Calculated properties

According to r2SCAN, CaFeAl3 in Pm-3m has a computed energy band gap of 0.00 eV.
According to r2SCAN, Mg2Rh4Zn2B in I4/mmm has a computed energy band gap of 0.00 eV.
At the HSE06 level, TlPb2LaBr8 in P2/m shows a computed energy band gap of 3.45 eV.
At the HSE06 level, ZnSeF in C2 shows a computed energy band gap of 2.51 eV.
According to HSE06, Sr6N3HI2 in P-3m1 has a computed energy band gap of 2.87 eV.
According to HSE06, Rb2TlCeCl6 in P21/c has a computed energy band gap of 4.78 eV.
According to GW (G₀W₀@r2SCAN), K2Se3 in Cmc21 has a computed energy band gap of 2.00 eV.
According to HSE06, Na9FeMo6O24 in R-3 has a computed energy band gap of 4.05 eV.
According to HSE06, Rb3KMg2H8 in P-3m1 has a computed energy band gap of 4.94 eV.
According to HSE06, Ac3Ni2ScO9 in P-3m1 has a computed energy band gap of 0.00 eV.
According to GW (G₀W₀@r2SCAN), Ge4SeS3 in P-1 has a computed energy band gap of 1.81 eV.
According to r2SCAN, Ba6Ti2Nb10Si8O51 in P1 has a computed energy band gap of 3.31 eV.
According to r2SCAN+U, BaNi2Sn2O7 in I4/mmm has a computed energy band gap of 2.06 eV.
At the r2SCAN+rVV10 level, BaBiCuTe3 in P21/m shows a computed energy band gap of 0.73 eV.
At the HSE06 level, C9H10N4O2S in P-1 shows a computed energy band gap of 2.10 eV.
According to HSE06, Cu2SnCl6 in R-3 has a computed energy band gap of 2.06 eV.
According to HSE06, Ca4Ti4GeSi3O20 in P1 has a computed energy band gap of 4.60 eV.
According to r2SCAN, Zn5Ga2Al2 in Imma has a computed energy band gap of 0.00 eV.
According to r2SCAN, Y3Cu11Si4 in P63/mmc has a computed energy band gap of 0.00 eV.
At the HSE06 level, LaHoPdTe3 in P21/m (remark: 4f levels left out) shows a computed energy band gap of 0.07 eV.
At the HSE06 level, C16H16ClNO2S in P-1 shows a computed energy band gap of 3.86 eV.
According to r2SCAN, Ti2PdAuAl2 in P-6m2 has a computed energy band gap of 0.00 eV.
According to HSE06, Ba3Ca3As2P4 in P-62m has a computed energy band gap of 0.72 eV.
According to r2SCAN, Sr2MnPt4Sb3 in P-4m2 has a computed energy band gap of 0.00 eV.